clean (001)-oriented monoclinic HfO2 surface, C atom (bonded to O and 2 C, and to O of the surface) of intact adsorbed acetylacetone (enol), coverage = 0.95/nm2 by HSE06 ΔSCF on r²SCAN+rVV10 geometries (remark: its lab check passed, but had no case like this; the surface is metastable, as it has a lower form; at best metastable, as a reacted form is lower; a bond of the surface opens) => C 1s core-electron binding energy (CEBE) from the adsorbate-free substrate's vacuum level on a scale anchored to one measured line 293.74 eV